First-principles data

## Sc2GaAl2N5 (space group R-3m), Sn substituting for Ga, 1 in 4
LDA results
remark: doubtful: it includes the strain energy of another functional's geometry
substitution energy: 1.87 eV

## Hg2PoTe (space group P4/mmm, tetragonal), As substituting for Po, 1 in 8
N12 results
remark: doubtful: it includes the strain energy of another functional's geometry
substitution energy: 0.75 eV

## CaV3Sb4 (space group Fmmm), Ge substituting for Sb (6-fold site), 1 in 16
HSE06 results
substitution energy: -0.76 eV

## PtPdNi2Si2 (space group P4mm, tetragonal), Cu substituting for Ni, 1 in 8
HSE06 results
substitution energy: 1.35 eV

## Mg2Cd4SeTe5 (space group Pmm2, orthorhombic), Cu substituting for Mg (site 2 of 2), 1 in 4
PET-OMat-S (machine-learned potential) results
substitution energy: 2.00 eV

## Ge3SiC (space group Cm, monoclinic), P substituting for C (next to 3 Ge and 1 Si), 1 in 6
BLYP results
remark: doubtful: it includes the strain energy of another functional's geometry
substitution energy: -1.28 eV

## Ca2Au3Ga4Al (space group C222), In substituting for Ga (site 2 of 3), 1 in 12
r²SCAN results
substitution energy: 0.13 eV

## Hf3Fe2In3 (space group P31m, trigonal), Cd substituting for In, 1 in 9
PBEsol results
substitution energy: 0.35 eV

## Al2WO6 (space group P42/mnm, tetragonal), Ta substituting for W, 1 in 4
r²SCAN results
remark: doubtful
substitution energy: -0.67 eV

## RaPdO2 (space group Cmcm, orthorhombic), N substituting for O, 1 in 16
r²SCAN results
substitution energy: 3.50 eV

## AgBS2 (space group R3c, rhombohedral), K substituting for Ag, 1 in 6
PET-OMat-S (machine-learned potential) results
substitution energy: -2.32 eV

## Sn3Si5 (space group P-4m2), Al substituting for Sn (site 2 of 2), 1 in 12
LDA results
remark: doubtful: it includes the strain energy of another functional's geometry
substitution energy: 0.13 eV

## TiNbAlC (space group P-3m1, trigonal), W substituting for Ti, 1 in 8
SevenNet-l3i5 (machine-learned potential) results
substitution energy: 0.73 eV

## Zr2N2Se (space group P63/mmc, hexagonal), Si substituting for N, 1 in 16
MS-PBEl results
remark: doubtful: it includes the strain energy of another functional's geometry
substitution energy: 6.18 eV

## Ti3Pd (space group Pm-3n), Au substituting for Pd, 1 in 8
r²SCAN results
substitution energy: -0.19 eV

## Pb2As3O6Br (space group P21/m), Sn substituting for As (site 1 of 3), 1 in 12
PBEsol results
substitution energy: 0.69 eV

## ZrIn6 (space group Fm-3m), Ag substituting for In, 1 in 24
r²SCAN+SOC results
remark: doubtful: it includes the strain energy of another functional's geometry
substitution energy: -0.30 eV

## ordered W0.5Mo0.5Ni (space group P4/mmm, tetragonal), Fe substituting for W, 1 in 8
r²SCAN results
substitution energy: 0.04 eV

## MoRuCoSi3 (space group R3m, rhombohedral), Mn substituting for Mo (4-fold site), 1 in 6
MACE-MPA-0 (machine-learned potential) results
substitution energy: -0.51 eV

## Fr4TeO5 (space group I4), Ta substituting for Te, 1 in 4
r²SCAN+D3(BJ)-ATM results
remark: doubtful: the cell's symmetry or starting geometry may have kept it from a lower structure
substitution energy: -5.21 eV

## A15 V3Au (space group Pm-3n), Rh substituting for V, 1 in 24
r²SCAN results
substitution energy: -0.56 eV

## chalcopyrite CdSiAs2 (space group I-42d), Be substituting for Cd, 1 in 8
BEEF-vdW results
remark: doubtful: it includes the strain energy of another functional's geometry
substitution energy: 0.39 eV

## ordered Sn0.1875Ge0.8125 (space group Cm, monoclinic), In substituting for Sn (site 1 of 3), 1 in 6
AM05 results
remark: doubtful: it includes the strain energy of another functional's geometry
substitution energy: 0.37 eV

## Ni3CuAl6 (space group P3m1, trigonal), Zn substituting for Cu, 1 in 4
r²SCAN results
substitution energy: 0.66 eV